Simulation summary

When the reaction cyclo[CCHCHCHCHCH]* → cyclo[CCCHCHCHCH]* + H* on Ru/Si-terminated CsCl-type RuSi(110) precovered with 12.3 Si per nm² (slab area 0.97 × 10⁻¹⁴ cm² per cell) is calculated with RPBE//rev-vdW-DF2 (remark: not checked against measurements; the surface itself rearranges), the reaction energy with each species adsorbed separately is -0.32 eV.
When HfO2:Sr (6.25 cat%) in the monoclinic P21/c phase with compensating V_O on 3.12% of sites (epitaxially strained to the (001) plane of the polar phase at 0% biaxial strain, in its own lowest-energy orientation, single Hf30Sr2O62 SQS) is calculated with HSE06 on r²SCAN+rVV10 geometries (remark: not checked against measurements), the relative energy (polar Pca2_1 film = 0) is -16.3 meV per formula unit.
When the (Y_Hf + F_O) complex in polar orthorhombic HfO2 in Pca21, No. 29 (charge +1, spin 1/2, on the O site with 3 Hf at a mean 2.10 Å, about C1 symmetry, nucleus: F with 2 Hf at 2.18 to 2.23 Å, 1 Y at 2.20 Å and 1 O at 2.40 Å, part of the defect, 3.16 Å from the atom with the most spin) is calculated with r²SCAN on HSE06 geometries (remark: the electron may be partly the host's own), the spin-up minus spin-down electron count in the atom's Voronoi cell is -0.001 electrons.
When Ga segregated at the Σ3 (112)[1-10] symmetric tilt grain boundary in fcc Cu (solute swapped for a Cu atom 1.1 Å from the plane of the boundary, one per 0.63 nm² of boundary area) is calculated with r²SCAN (remark: this method missed its lab check), the energy change on moving the solute from a substitutional site in bulk Cu to the segregation site is -0.03 eV.
We ran PBEsol on rescaled r²SCAN geometries on an added nitrogen atom in amorphous Ru37Ta37N26 (in one cell, at the most stable site, with nearby atoms Ru 2.00, Ta 2.04, Ta 2.05, Ta 2.06 Å away, without zero-point energy) (remark: not checked against measurements; a learned potential made the glass) and found that its dissolution energy per atom from gaseous N2 at the most stable site is -1.43 eV.
We ran harmonic transition-state theory on r²SCAN+rVV10//rev-vdW-DF2 on Si2H6* → 2 SiH3* at the Si-terminated tetragonal MoSi2(112) surface covered beforehand by 16.9 F per square nanometre (slab area 1.24 × 10⁻¹⁴ cm² per cell) (remark: the same calculation in rev-vdW-DF2 missed its lab check on clean surfaces' barriers; the layer has a lower arrangement that the search missed; the surface itself rearranges; the layer rearranges into a higher form than its reference, and a lower one may exist; may include a further rebuilding of the surface; only an estimate, as no saddle converged) and found that its common logarithm of the reaction probability per surface collision from the gas phase at 300 °C, layer blocking not included is -37.1.
When Al(N(CH3)2)2(Cp)* → Al(N(CH3)2)2* + (Cp)* on the Al/Rh-terminated RhAl(110) surface is calculated with harmonic transition-state theory on rev-vdW-DF2 (remark: this method missed its lab check on barriers; an adsorbate's ring lies on the surface, and has nearly left its metal; an earlier saddle may be higher), the lg(k_fwd/s⁻¹) at 200 °C is 13.0, the lg(k_fwd/s⁻¹) at 300 °C is 13.1 and the lg(k_fwd/s⁻¹) at 400 °C is 13.1.
When Zn on Si's site in 3C-SiC in F-43m (3C polytype, charge +1, spin 3/2, about Td symmetry, nucleus: Si with 4 C at 1.87 to 1.89 Å, 1.87 Å from the atom with the most spin, mean of 12 alike) is calculated with HSE06, the spin-up minus spin-down electron count in the atom's Voronoi cell is 0.006 electrons, the s-orbital spin population in the atom's PAW sphere is -0.003 electrons, the p-orbital spin population in the atom's PAW sphere is -0.002 electrons and the d-projected spin magnetization within the atom's PAW sphere is 0.009 electrons.
We ran HISS on interstitial O in amorphous In-Ga-Zn-O with an In:Ga:Zn atomic ratio of 2:1:3 (at a site where it rests at charge 0 as a peroxide ion, with O bonded to Zn at 1.95 Å, Zn at 2.13 Å, In at 2.24 Å, and O bonded to Zn at 2.02 Å, Ga at 2.16 Å, Zn at 2.47 Å, Fermi level at the conduction band minimum, against ½O2) (remark: a learned potential made the glass; not checked against measurements, and a related check on crystals missed; a single hole may be bound too weakly; one site in one model; a lower form of another sort isn't counted) and found that its charged-state formation energy (q = -1) is 0.32 eV.
We ran r²SCAN+rVV10 on a short-circuited IrAl/PbZr0.5Ti0.5O3/IrAl (001) heterostructure with Ir-terminated IrAl and with PbZr0.5Ti0.5O3 in the tetragonal P4mm phase (16 cation planes thick, ending in (Zr,Ti)O2 below and PbO above, ordered alloy, CsCl-type IrAl strained to fit the film, abrupt single-domain model, polarized away from the top interface, planes counted from the interface that the polarization points away from) (remark: not checked against measurements; the electrode is strained by up to 5.7%) and found that its polar cation–anion off-centring along the film normal in cation layer 1 is 0.44 angstrom, its polar cation–anion off-centring along the film normal in cation layer 2 is 0.26 angstrom, its polar cation–anion off-centring along the film normal in cation layer 3 is 0.39 angstrom, its polar cation–anion off-centring along the film normal in cation layer 4 is 0.30 angstrom, its polar cation–anion off-centring along the film normal in cation layer 5 is 0.40 angstrom and its polar cation–anion off-centring along the film normal in cation layer 6 is 0.30 angstrom.
We ran rev-vdW-DF2 on the band of the O-H stretch of weakly hydrogen-bonded OH bonded to Hf and two La (one mode per cell) at the reacting site after the step O-H* + HfCl4 → O-HfCl3* + HCl on hydroxyl-terminated hexagonal La2O3(0001) with a surface OH density of 10.0 nm⁻² (computational cell 1.2 nm² in area) (remark: not checked against measurements; one of several forms of this termination; the product may have lower forms) and found that its infrared intensity I⊥ (per cell, field perpendicular to the surface plane) is 6.7 km/mol.
When an I atom (bonded to 3 Mo of the surface; one of 4 alike) of reacted SiI4 (split into Si (on Mo) and 4 × I (on Mo)) on clean (110) surface of molybdenum (adsorbate coverage of 0.89 per nm²) is calculated with r²SCAN on r²SCAN+rVV10 geometries (remark: other products may be lower), the net Bader charge of the iodine atom in the ground state is -0.41 e, the Bader charge on I in the core-hole state, including the charge of the hole is -0.06 e, the ΔN_Bader of the adsorbate (core-hole state minus ground state, overestimates charge transfer) is 0.76 and the range of initial-state I 3d5/2 core-level shifts among like atoms (max − min) is 0.13 eV.
When the (B_Si + Al_Si) complex in sinoite (Si2N2O) (charge +1, spin 3/2, about C1 symmetry, nucleus: N with 1 B at 1.59 Å, 1 Si at 1.78 Å and 1 Al at 1.89 Å, with the most spin) is calculated with r²SCAN on HSE06 geometries, the ¹⁴N quadrupole coupling constant e²qQ/h is 4.32 MHz and the spin-up minus spin-down electron count in the atom's Voronoi cell is 0.790 electrons.
We ran r²SCAN on an O vacancy with added H near the interface of Al2O3 on 4H-SiC(0001) (0.8 Å into the amorphous Al2O3 from interface 1, the Si face, (0001), of 4H-SiC against Al2O3) (remark: one site in one model; includes a wider rearrangement of the stack; not checked against measurements) and found that its ΔE_pass (molecular H2 reference, EF at 4H-SiC midgap, negative if exothermic) is -0.92 eV.
We ran r²SCAN+rVV10 on r²SCAN geometries on one impact of a neutral 25 eV Ar atom on tungsten (110) after deposition of 14.2 F per nm² onto the bare surface (incident along the normal, on a line that passes 1.68 Å from F 1.6 Å above the top and 1.37 Å from F 1.3 Å above the top, slab at 0 K, at the moment of the greatest force on the projectile) (remark: not checked against measurements; one trajectory, not a mean) and found that its potential energy relative to the slab at rest and the projectile at infinity is 14.65 eV.
We ran ωB97M-V//ωB97X-D3(BJ) on the gas-phase dissociative electron attachment e⁻ + La(NEtMe)2(OH) → La(NEtMe)(OH)⁻ + NEtMe (remark: not checked against measurements) and found that its 0 K thermochemical limit for the reaction is 2.82 eV.
We ran PBEsol on HSE06 geometries on the model's 2 O atoms bonded to three Al and one Zn in the amorphous Al2O3 in a stack of all-amorphous Al2O3-on-InGa3Zn2O8 stack (remark: atoms' shifts narrowly missed their lab check; one small model of the interface) and found that its mean initial-state O 1s BE shift vs. the mean line inside the a-Al2O3 is 0.66 eV, its minimum O 1s binding-energy shift in the initial-state approximation, referenced to the mean line inside the amorphous Al2O3 layer is 0.62 eV and its highest initial-state O 1s binding energy shift with respect to the average inside the a-Al2O3 is 0.70 eV.
We ran RPBE on rescaled rev-vdW-DF2 geometries on a single Pd-for-Ti substitution 0.4 Å under the mixed Si–Ti termination of TiSi(210) (b < c < a setting) (remark: the same calculation in rev-vdW-DF2 missed its lab check on pure metals) and found that its energy to replace one titanium atom with palladium using the elemental solids as reservoirs is 0.20 eV and its E_segr from a like site at 5.1 Å depth to this site (negative if exothermic) is -1.45 eV.
When the (Bi_Ge + B_Ge) complex in Ge (experimental lattice constants, q = 0, C_3v point group) is calculated with HSE06, the average distance between the defect B and its 3 neighbouring Ge atoms in a supercell of 64 lattice sites sampled at a single k-point is 2.131 angstrom.
When O on P's site next to O on P's site in zinc-blende InP in F-43m (charge 0, C2v symmetry, local vibrational mode: the 5th highest of 5, shared by the defect's O and O, in a phonon gap) is calculated with r²SCAN (remark: its lab check passed, but had no case like this), the harmonic isotopic frequency shift on replacing ¹⁶O with ¹⁸O at both O sites of the defect is -9.3 cm⁻¹.
We ran HSE06 on a complex of one nitrogen vacancy and 2 fluorine atoms near the interface of Si3N4 on the polar surfaces of Al0.25Ga0.75N (site in Al0.25Ga0.75N, distance to interface 1 = 1.4 Å, Al0.25Ga0.75N(0001) metal face next to Si3N4) (remark: one site in one model; not checked against measurements) and found that its ΔE_rxn for passivation at EF = (EC + EV)/2 of Al0.25Ga0.75N (molecular F2 reservoir, negative = exothermic) is -7.06 eV and its passivation reaction energy (negative if exothermic) from 2 HF, releasing H2 (Fermi level at mid-gap of Al0.25Ga0.75N) is -1.25 eV.
We ran optB88-vdW on rev-vdW-DF2 geometries on an ordered monolayer of the silanetriol C11H27NO3Si (O-H* + R-Si(OH)3 → O-Si(OH)2R* + H2O, R = 11-aminoundecyl) on (0001) plane of low quartz (α-SiO2) with a silanol number of 9.7 OH/nm² (all geminal) (remark: not checked against measurements; the silanes aren't cross-linked; a small difference, which magnifies errors; at one density or more, includes a rearrangement of the surface) and found that its reaction energy ΔEr per molecule inserted into the monolayer (from 3.25 to 4.87 molecules/nm², negative if downhill) is -2.0 eV.
We ran HSE06 ΔSCF on r²SCAN+rVV10 geometries on a surface O atom (bonded to H and Zr, and to Ga of the adsorbate; level with the adsorbate-free surface's top heavy atom; one of 2 alike) beside the adsorbed product of the step O-H* + GaMe3 → O-GaMe2* + CH4 on hydroxylated (-111) facet of m-ZrO2 bearing 2.3 terminal and 2.3 bridging OH groups plus 2.3 adsorbed H2O per nm² (adsorbate coverage of 0.75 per nm²) (remark: its lab check passed, but had no case like this; the product may have lower forms) and found that its O 1s binding energy (referenced to the vacuum level of the adsorbate-free surface, calibrated to one measured line) is 536.26 eV and its XPS chemical shift of O 1s from the substrate component is 1.76 eV.
We ran r²SCAN-D4//ωB97X-D3(BJ) on the gas-phase ion-pair formation e⁻ + Se(NH2)(NEt2) → Se(NEt2)⁺ + NH2⁻ + e⁻ (remark: not checked against measurements) and found that its 0 K thermochemical limit for the reaction is 8.92 eV.